First-principles data

With ωB97M-V//r2SCAN+rVV10 with a CCSD(T) cluster correction, we obtain for the reaction EtSH → SEt* + H* (by S-H scission, opening one of the surface's Si-O bonds; EtSH = ethanethiol) on methylated amorphous SiO2 (a model of SiOCH), with 2.8 Si-CH3 and 1.4 OH per nm² (1.45 nm² cell) (remark: r2SCAN+rVV10 missed its lab check on barriers; one patch of a glass that a learned potential made; the slab may have a lower form) a ΔE‡ relative to the separated reactants of 1.09 eV.